Simulation summary

We ran r²SCAN on Hf3PdAu2Al3 (space group P-62m) and found that its unscreened Drude plasma energy is 2.94 eV, its minimum unscreened ħω_p over polarizations is 2.54 eV, its first (lowest) plasmon energy is 15.65 eV, its total solar absorptance of an opaque surface is 46 %, its visible transmittance T$_{vis}$ at a film thickness of 10 nm is 23 % and its spectral extent of optical hyperbolicity is 0.00 eV.
We ran r²SCAN on CaIn$_{4}$Ni$_{2}$Sr (space group #38) and found that its absolute value of the nuclear quadrupole coupling constant of calcium is 2.31 MHz and its Ca NQR frequency ν$_{NQR}$ (highest line) is 0.453 MHz.
When B$_{2}$Rh$_{5}$Sc$_{2}$Sn (space group #127) is calculated with r²SCAN, the L* (CIELAB colour) is 76, the CIELAB a* (+ red, − green) is -2, the b* is 7 and the C* is 7.
We ran r²SCAN on GeO$_{6}$RuSr (space group #163) and found that its absolute value of the nuclear quadrupole coupling constant of germanium is 31.1 MHz, its Ge NQR frequency ν$_{NQR}$ (highest line) is 4.84 MHz, its Ru-site V$_{zz}$ is -11.6 ×10²¹ V/m², its ruthenium electric field gradient (EFG) asymmetry parameter is 0.13, its absolute value of the nuclear quadrupole coupling constant of ruthenium is 129 MHz and its Ru NQR frequency ν$_{NQR}$ (highest line) is 38.5 MHz.
We ran r²SCAN on Zr4NiPt (space group I422) and found that its spectral extent of optical hyperbolicity is 0.00 eV and its average imaginary part of the interband relative permittivity (800–2500 nm) is 61.
We ran r²SCAN on Ba$_{5}$Ge$_{3}$ (space group #130) and found that its absorption cross section per unit volume of a small sphere in water from 400 to 700 nm is 16 μm²/μm³ and its absorption cross section per unit volume of a small sphere in water from 700 to 1350 nm is 4.5 μm²/μm³.
We ran r²SCAN on AgNi$_{2}$Y$_{2}$ (space group #127) and found that its 4d orbital population per Y atom (occupied states) is 2.2, its Y 4d-band center vs. E$_{F}$ (occupied states) is -2.24 eV, its 3d orbital population per Ni atom (occupied states) is 8.9, its Ni 3d-band center vs. E$_{F}$ (occupied states) is -1.81 eV, its 4d orbital population per Ag atom (occupied states) is 9.8 and its Ag 4d-band center vs. E$_{F}$ (occupied states) is -5.06 eV.
We ran r²SCAN+rVV10 shifted to the HSE06 gap on Dy(NO3)3 (space group P21/c) and found that its RI at 589 nm (along b) is 1.67, its index of refraction at 35° to the a-axis for a wavelength of 589 nm is 1.69 and its refractive index (589 nm, 38° from c) is 1.81.
We ran r²SCAN on Mg$_{3}$Rh$_{4}$Sc (space group #166) and found that its elastic shear modulus is 65.7 GPa, its E-modulus is 169 GPa, its Poisson ratio is 0.29, its density is 7.25 g/cm3, its B is 134 GPa and its universal anisotropy index A^U is 0.06.
When BeN$_{4}$SrZr$_{2}$ (space group #63) is calculated with r²SCAN, the electron effective mass along [100] is 0.22 m_0, the m$_{e}$* along b is 0.48 m_0 and the electron mass parallel to the c-axis is 0.78 m_0.
When Pd6AuSn2 (space group C2/m) is calculated with r²SCAN, the average imaginary part of the interband relative permittivity (800–2500 nm) is 30.
When Tb2FeC4 (terbium iron carbide) (space group Ibam, #72) is calculated with r²SCAN, the largest sphere-integrated spin magnetic moment (4f moments omitted) is 0.60 μB.